DFT results

Crystal; Symmetry; System; Method; Remark; Result
baddeleyite-type hafnium oxide; -; pair made of a Sr-for-Hf substitution and a Ti-for-Hf substitution (SrHf–TiHf), charge -1, spin 1/2, about C1 symmetry, nucleus: O with 1 Ti at 1.86 Å, 1 Hf at 2.12 Å, 1 O at 2.12 Å and 1 Sr at 2.50 Å, 2.12 Å from the atom with the most spin; PBEsol on HSE06 geometries; this charge is never the stable one; "isotropic ¹⁷O hyperfine constant A_iso -41.1 MHz; uniaxial hyperfine constant b of the oxygen-17 nucleus (A∥ = a + 2b) -55.0 MHz; eQV_zz/h at the ¹⁷O nucleus -4.97 MHz; site spin magnetisation (Voronoi-cell integration) 0.355 electrons"
monoclinic ZrO2; P21/c; Al on Zr's site next to Cl on O's site, charge -1, spin 1/2, on the O site with 3 Zr at a mean 2.09 Å, about C1 symmetry, nucleus: O with 4 Zr at 2.12 to 2.30 Å, 2.12 Å from the atom with the most spin; r2SCAN on HSE06 geometries; in a test radical the isotropic part was over 25% off the all-electron value; "isotropic ¹⁷O hyperfine constant A_iso -3.24 MHz; uniaxial hyperfine constant b of the oxygen-17 nucleus (A∥ = a + 2b) -6.12 MHz"
corundum (alumina); -; pair made of a F-for-O substitution and a Hf-for-Al substitution (FO–HfAl), charge +1, spin 1/2, about C1 symmetry, nucleus: O with 4 Al at 1.88 to 2.04 Å, 3.03 Å from the atom with the most spin; DD-PBE0 on HSE06 geometries; -; "isotropic ¹⁷O hyperfine constant A_iso -30.5 MHz; uniaxial hyperfine constant b of the oxygen-17 nucleus (A∥ = a + 2b) -2.87 MHz; eQV_zz/h at the ¹⁷O nucleus 2.45 MHz; site spin magnetisation (Voronoi-cell integration) 0.026 electrons"